Simulation summary

With r2SCAN+rVV10, we obtain for tetrakis(dimethylamido)zirconium adsorbed on a full inhibitor layer of butanethiol (bound by BuSH + OH* → C4H9S* + H2O; 3.0 per nm²), less one molecule per cell, on hydroxylated m-ZrO2(-111) slab carrying 4.5 bridging OH per nm² (cell footprint 1.33 nm²) (remark: it binds more strongly between the inhibitors) a d_min(N_molecule–Zr_surface) of 2.45 angstrom, a d(Zr_mol···S_inh), shortest of 2.64 angstrom, a height of the precursor Zr atom above the topmost heavy atom of the undisturbed layer of -1.7 angstrom and a Bader net charge of the adsorbate of 0.02 e.